First-principles data

Within TASK, Si on Hf's site near the interface of HfO2/SiO2 on Si(001) (0.1 Å into the amorphous SiO2 from interface 3, the second interface of SiO2 with HfO2, at a site bonded to 7 O) (remark: one site in one model; shallow levels aren't counted; includes a wider rearrangement of the stack) is found to have a stable charge across the gap of Si of 0.00 e.

Within HISS, an O-vacancy center plus extra H in the near-interface region of the SiO2/Si(001) structure (d_int = 1.1 Å (in a-SiO2, from interface #1)) (remark: one site in one model; shallow levels aren't counted) is found to have a stable charge across the gap of Si of 1 e.